DFT results

Q: What does DFT-PBE give for S substituting for Se in Se (Pbam) (1 in 32)?
A: The unit cell dimension a is 4.518 angstrom, the lattice constant b is 8.612 angstrom, the cell length c is 2.731 angstrom, the average nearest-neighbor distance at the doped site is 2.225 angstrom and the lattice volume change on a per-atom basis is 0.648 %.